1. orthorhombic Au2O3 (Fdd2), positive charge carriers (holes): r2SCAN with spin–orbit coupling (remark: The undoped crystal's own electrons and holes change the coefficient by 10 μV/K or more up to 10¹⁸ per cm³ at 900 K, and the second set's often at heavier doping and lower temperature too. Those values hang on the gap, and on giving electrons and holes the same relaxation time. r2SCAN usually makes a gap too narrow. HSE06 gives these bands a gap of 2.47 eV) thermopower at 300 K for a doping level of 1e+18 cm⁻³ 689 uV/K, thermopower at 300 K for a doping level of 1e+19 cm⁻³ 491 uV/K, thermopower at 300 K for a doping level of 1e+20 cm⁻³ 295 uV/K, thermopower at 300 K for a doping level of 1e+21 cm⁻³ 121 uV/K